Calculated properties

compound & space group & case & theory & ionisation energy [eV] \\
\hline
GeSbSe3 & R-3 & (0001) surface & r2SCAN+rVV10 & 5.36 \\
tetragonal Zn3AsP & P4_2/nmc & (101) slab & r2SCAN meta-GGA & 4.65 \\